First-principles data

CO2 on the (100) surface of rhodium was studied in rev-vdW-DF2 (remark: this method missed its lab check), where its adsorption energy (negative if bound) equals -0.43 eV and its formation energy (against H2O(g), CH4(g) and H2(g)) equals 1.55 eV. the reaction Si2H6* → 2 SiH3* on Co/Si-terminated CoSi(100) precovered with 3.4 CO per nm² (1.17 nm² cell) was studied in rev-vdW-DF2 (remark: this method missed its lab check on clean surfaces' barriers), where its reverse activation barrier from the separately adsorbed products equals 0.95 eV and its energy of the transition state relative to the gas-phase reactant equals -1.78 eV. Within r2SCAN molecular dynamics, the recoil ejection of MoS from the surface of initially bare Mo(110), then modified (added S: 1.2 per nm²) (kick along the outward normal to the group MoS as a whole with ligands that it shared with its neighbours, which has 10 Mo-Mo and 3 S-Mo bonds to the surface and whose Mo lies 1.66 Å below the highest atom, 0.84 nm² cell at 0 K, one trajectory after a recoil of 10.77 eV, the departing fragment being the kicked atoms with any ligands that hung on them, less any that have broken away) is found to have a greatest force pulling the departing fragment back of 5.31 eV/Å and a rise of the departing fragment at the greatest force of 0.81 Å. Within r2SCAN+rVV10, initially bare 4H-SiC(11-20) after adsorption of 7.5 O per nm² (1.07 nm² slab cell) (remark: a rebuilt layer, which a real surface needn't reach; from a provisional projection) is found to have a mean ICOHP of the intact back bonds to C before the modification (surface Si bonded to 1 O of the added atoms) of -7.27 eV and a mean ICOHP of the intact back bonds to C after the modification (surface Si bonded to 1 O of the added atoms) of -7.40 eV. Within r²SCAN, non-crystalline Ga2O3 (free of defects) (remark: such values missed their lab check; a learned potential made the glass) is found to have a mean size of the quadrupole coupling C_Q of ¹⁷O (mean over 8 quenched samples) of 5.13 MHz, a mean size of the quadrupole coupling C_Q of ¹⁷O (lowest of 8 quenched samples) of 4.98 MHz, a mean size of the quadrupole coupling C_Q of ¹⁷O (highest of 8 quenched samples) of 5.27 MHz, a scatter (1σ) of the mean size of the quadrupole coupling C_Q of ¹⁷O (over 8 quenched samples) of 0.09 MHz, a mean size of the quadrupole coupling C_Q of ⁷¹Ga (mean over 8 quenched samples) of 16.6 MHz and a mean size of the quadrupole coupling C_Q of ⁷¹Ga (lowest of 8 quenched samples) of 16.0 MHz. Within binary-encounter-Bethe (BEB) theory on G0W0 levels//ωB97X-D3(BJ), gaseous GeMe3(Me-amd) (name: (N,N'-dimethylacetamidinato)trimethylgermane) (remark: this method missed its lab check) is found to have a peak total electron-impact ionization cross section of 29.9 Å². A Mg substitutional on Al adjacent to a Mg substitutional on Al (MgAl–MgAl) in AlN (charge +1, spin 3/2, about C1 symmetry, nucleus: Al with 4 N at 1.86 to 1.91 Å, 3.74 Å from the atom with the most spin) was studied in r2SCAN on HSE06 geometries (remark: the isotropic part lacks core polarization), where its isotropic ²⁷Al hyperfine coupling a equals -9.01 MHz and its axial ²⁷Al hyperfine coupling b (A∥ = a + 2b) equals 0.49 MHz. BAs (F-43m, No. 216) (uniaxial strain ⊥ (100), zero transverse strain) was studied in GGA-PBEsol, where its true tensile stress (at 1.2% tensile strain) equals 3.29 GPa, its true tensile stress (at 3% tensile strain) equals 8.05 GPa, its true tensile stress (at 6% tensile strain) equals 15.5 GPa, its true tensile stress (at 9% tensile strain) equals 22.3 GPa, its true tensile stress (at 12% tensile strain) equals 28.5 GPa and its true tensile stress (at 15% tensile strain) equals 34.0 GPa.